First-principles data

When an Au substitutional on Hg ($\mathrm{Au_{Hg}}$) (site 1 of 2) in monoclinic ordered Hg$_{0.4}$Zn$_{0.6}$Te (Cm) (site fraction 1/6) is calculated with HSE06, the calculated widest band gap in the vicinity of the Fermi level is 0.978 eV and the calculated electronic gap between occupied and empty levels is 0.000 eV.
When a neutral Cu vacancy defect ($\mathrm{v_{Cu}}$) (site 3 of 5) in triclinic AuCu$_5$Sn$_5$Bi (P1) (pure-element reservoirs, 24-atom supercell) is calculated with r2SCAN, the formation energy E$_f$ is 0.23 eV.
When a Co substitutional on Cu ($\mathrm{Co_{Cu}}$) in orthorhombic SrCu$_2$O$_3$ (Cmmm) (x_Co = 25%) is calculated with sX-LDA, the net spin magnetic moment per cell is 2 μB and the maximum atom-resolved spin moment is 2.786 μB.
We ran SevenNet-l3i5 (machine-learned potential) on orthorhombic ordered Zn$_{0.75}$Cd$_{0.25}$S$_{0.25}$Se$_{0.25}$Te$_{0.5}$ (Amm2) and found that its Hill-averaged shear modulus G$_H$ is 18.37 GPa, its VRH Young's modulus is 49.13 GPa, its maximum phonon frequency at Γ (simulation cell) is 250.7 cm^-1, its excess enthalpy over a mechanical mixture of Amm2 Cd$_4$SSeTe$_2$ and Amm2 Zn$_4$SSeTe$_2$ is 5.953 meV/atom, its Poisson's ratio (Voigt–Reuss–Hill average) is 0.337 and its longitudinal wave velocity of the polycrystalline aggregate is 3.809 km s⁻¹.
When a (001) film of Sc3Se (about 8 Å thick) is calculated with AM05, the density of states within about 0.2 eV of the Fermi energy is 1.269 states/eV per atom.
We ran rMS-RPBEl on a Se substitutional on Te ($\mathrm{Se_{Te}}$) (4-fold site) in orthorhombic PdTe$_4$ (Pmna) (site fraction 1/32) (remark: doubtful: it includes the strain energy of another functional's geometry) and found that its energy of substitution is 0.29 eV.
When Cd4SSe2Te (R3m) is calculated with HSE06, the calculated widest band gap in the vicinity of the Fermi level is 0.667 eV and the calculated electronic gap between occupied and empty levels is 0.667 eV.
We ran PBEsol on monoclinic Ni$_5$Co$_5$Cu (Cm) and found that its formation energy is 0.03 eV per atom.
We ran PBEsol on tetragonal Ti$_3$MoRh$_2$ (P4/mmm) and found that its density of states within about 0.4 eV of the Fermi energy is 0.763 states/eV per atom.
When a Mn substitutional on Pb ($\mathrm{Mn_{Pb}}$) in tetragonal PbSe$_2$ (I4/mcm) (site fraction 1/8) is calculated with PBEsol+DMFT, the maximum long-time d-shell magnetic moment in the paramagnetic phase is 4.843 μB and the largest instantaneous d-shell moment m$_{inst}$ is 4.860 μB.
When Ti3Zn2Ga (P4/mmm) is calculated with LDA (remark: doubtful: it includes the strain energy of another functional's geometry), the formation energy is -0.34 eV per atom.
When Pt2Au19Cu14 (P-1) (middle pair) is calculated with PBEsol, the density of states within about 0.4 eV of the Fermi energy is 0.312 states/eV per atom and the pair interaction energy (negative = attractive) is 0.021 eV.
We ran HSE06+D3(BJ) on trigonal Zr$_3$S$_2$Te$_4$ (P3m1) (remark: doubtful) and found that its density of states within about 0.4 eV of the Fermi energy is 0.149 states/eV per atom.
When a neutral S vacancy defect ($\mathrm{v_{S}}$) (next to 1 Cu and 3 In) in rhombohedral CuInS$_2$ (R3m) (pure-element reservoirs, 28-atom supercell) is calculated with r2SCAN+rVV10, the formation energy E$_f$ is 2.37 eV.
We ran r2SCAN on a neutral Ni vacancy (site 1 of 3) in TaRhNi2 (Amm2) (32-atom cell, from the pure elements) and found that its formation energy E$_f$ is 1.99 eV.
When the (100) surface plane of tetragonal Ag$_8$Al (I4/mmm) (thickness t = 17.1 Å) is calculated with HSE06, the calculated band gap is 0.00 eV.
We ran HSE06 on a P substitutional on Se ($\mathrm{P_{Se}}$) in monoclinic Cd$_6$S$_5$Se (P2/m) (site fraction 1/4) and found that its energy of substitution is 2.45 eV.
When triclinic Be$_4$Si$_4$SbNAs$_6$ (P1) is calculated with r2SCAN, the atomic volume is 18.0 Å³/atom.
When ThZn4 (I4/mmm) is calculated with r2SCAN+SOC, the formation energy is -0.33 eV per atom.
When the (110) surface plane of tetragonal MoNiCu$_2$ (P4mm) (thickness t = 5.5 Å) is calculated with HSE06, the workfunction is 4.28 eV.
We ran r2SCAN on a Ni substitutional on Zn ($\mathrm{Ni_{Zn}}$) in chalcopyrite-type ZnGeP$_2$ (site fraction 1/8) and found that its energy of substitution is 0.81 eV.
When a Hf substitutional on Y ($\mathrm{Hf_{Y}}$) (site 1 of 2) in hexagonal YPtAs (P6$_3$/mmc) (site fraction 1/12) is calculated with r2SCAN, the unit-cell parameter a is 4.256 angstrom, the unit-cell parameter c is 15.28 angstrom, the doped-site bond distance d$_{avg}$, averaged over the 12 nearest neighbours is 3.070 angstrom and the volume change per atom is -1.129 %.
When a neutral In vacancy defect ($\mathrm{v_{In}}$) in hexagonal Ni$_3$InSn$_2$ (P6/mmm) (supercell of 36 atoms) is calculated with PBEsol, the density of states within about 0.4 eV of the Fermi energy is 0.490 states/eV per atom.
When a neutral Sn self-interstitial ($\mathrm{Sn_{i}}$) in tetragonal Mg$_4$In$_4$Sn (I4/mmm) (supercell of 27 atoms) is calculated with HSE06, the density of states within about 0.4 eV of the Fermi energy is 0.342 states/eV per atom.
We ran r2SCAN on the (010) surface of Mg2GeO4 (Pbam) (9.0 Å film) and found that its EA is 2.78 eV.
When NaNbO3 (R3c) is calculated with G0W0+BSE, the lowest direct exciton binding energy is 0.576 eV and the refractive index n at 589 nm with electron-hole interaction is 2.328.
When orthorhombic CrCuMn$_2$O$_4$F$_4$ (Immm) is calculated with HSE06 (remark: doubtful), the calculated band gap is 0.46 eV.
When Sc substituting for Al (6-fold site) in θ-Al2O3 (C2/m) (1 in 24) is calculated with HSE06, the unit-cell parameter a is 11.87 angstrom, the length of lattice vector b is 2.927 angstrom, the unit-cell parameter c is 5.630 angstrom, the doped-site bond distance d$_{avg}$, averaged over the 6 nearest neighbours is 2.070 angstrom and the volume change per atom is 1.582 %.
We ran HSE06 on a Bi substitutional on W ($\mathrm{Bi_{W}}$) (site 1 of 2) in trigonal TaW$_2$MoP$_4$ (P3m1) (site fraction 1/8) and found that its energy of substitution is 5.44 eV.
When the (10$\bar{1}$1) surface plane of hexagonal Be$_2$Zr (P6/mmm) (thickness t = 9.2 Å) is calculated with HSE06 (remark: doubtful: it includes the strain energy of another functional's geometry), the surface energy is 1.91 J/m2.
When Ti2Ir13Rh (Cm) (close pair) is calculated with r2SCAN, the d$_{min}$(Rh–Rh) is 2.723 angstrom.
When YWC2 (Pnma) is calculated with r2SCAN, the atomic volume is 13.0 Å³/atom.